DFT results

tetragonal Ba₂Rh₃PtSn₄ in P4̄m2
functional: r²SCAN
formation energy per atom: -0.67 eV per atom

orthorhombic Y₂Rh₄In₃ in Cmce
functional: r²SCAN
real part ε_1 of the complex permittivity for 633 nm light: -3.5
imaginary dielectric function ε_2(633 nm): 19

orthorhombic BaPt₃GaSi in Cmcm
functional: r²SCAN
Ga quadrupolar coupling constant C_Q (absolute value): 29.3 MHz
highest zero-field quadrupole resonance frequency of the Ga nuclei: 15.9 MHz
principal component of the electric field gradient at the silicon site: -2.28 ×10²¹ V/m²
EFG asymmetry (Si): 0.70

hexagonal MnNb₄Te₈ in P6₃/mmc
functional: r2SCAN+rVV10
net magnetization: 0.00 μB per atom